{"compound": "Ba2LuSbO6", "space_group": "Fm-3m", "method": "DFT (r2SCAN)", "bulk modulus [GPa]": 149}
{"compound": "Sr₃As₂O", "space_group": "Pbam", "method": "r2SCAN+rVV10", "electron density of states mass [m_e]": 2.2, "effective density of conduction states at 300 K [per cm³]": 8.3e+19, "distance to the next conduction band [eV]": 0.00, "hole mass [m_e]": 0.66, "hole density of states mass [m_e]": 0.91, "effective density of valence states at 300 K [per cm³]": 2.2e+19}
{"compound": "TiS₃", "space_group": "Cmcm", "method": "r2SCAN+rVV10", "energy of formation [eV/atom]": -1.2}
{"compound": "MnIr₅Al₄", "space_group": "P4/mmm", "method": "DFT (r2SCAN)", "states at the Fermi level [per eV per atom]": 0.15}
{"compound": "Na4AuPu3S8", "space_group": "C2/m", "method": "DFT (r2SCAN)", "states at the Fermi level [per eV per atom]": 0.35}
{"compound": "K2MgZr2S6", "space_group": "C2/m", "method": "r2SCAN+rVV10", "energy of formation [eV/atom]": -1.8}
{"compound": "SrPt2S4", "space_group": "P21/m", "method": "DFT (r2SCAN)", "bulk over shear modulus": 2.84, "longitudinal sound speed [km/s]": 3.55, "transverse sound speed [km/s]": 1.74, "mean sound speed [km/s]": 1.95, "Debye temperature [K]": 209, "minimum lattice thermal conductivity [W/(m K)]": 0.50}
{"compound": "Hf₄Se", "space_group": "I4̄2d", "method": "DFT (r2SCAN)", "plasma frequency [eV]": 1.44, "rms Fermi velocity [×10⁵ m/s]": 2.40, "resistivity times mean free path [×10⁻¹⁶ Ω m²]": 67.1, "lowest plasma frequency [eV]": 1.21, "highest plasma frequency [eV]": 1.82, "resistivity times mean free path along best axis [×10⁻¹⁶ Ω m²]": 47.7}